formula & symmetry & case & theory & remark & result \\
\hline
(100) TlSe-type In$_{0.5}$Ga$_{0.5}$Se surface & - & 8.1 Å thick & LDA & - & density of states within about 0.2 eV of the Fermi level 0.191 states/eV per atom \\
SnTiZr & - & (001) thin film, film thickness ~8 Å, plane indexed on the ordered lattice, Pb replacing the outermost Sn atoms & LDA & - & density of states within about 0.2 eV of the Fermi level 1.442 states/eV per atom \\
InNi$_{2}$Mg & P6$_{3}$/mmc, hexagonal & - & PBEsol & - & density of states within about 0.2 eV of the Fermi level 0.608 states/eV per atom; shear modulus (Hill average) 47.70 GPa; Young's modulus (Hill average) 125.7 GPa; elastic constant C11 181.3 GPa; elastic constant C12 78.28 GPa; elastic constant C13 64.88 GPa \\
Zn$_{2}$TiMg & - & (110) thin film, around 9 angstroms thick, outermost magnesium swapped out for silver & r²SCAN & doubtful & density of states within about 0.2 eV of the Fermi level 0.494 states/eV per atom; spin polarisation near the Fermi level 34.86 %; largest spin moment on one atom 1.554 μB \\